Computed values

Formula  Symmetry  System  Theory  Result
TiRu5Si4  P4/mmm  (101) surface, 5.8 Å film  HISS  computed band gap 0.00 eV
La3Y3P2S4  Cm  -  DFT (PBEsol)  electronic DOS in a window of about ±0.4 eV centered on the Fermi energy 0.399 states/eV per atom; ΔH_mix relative to Y3PS2 (C2/m) and La3PS2 (C2/m) 16.36 meV/atom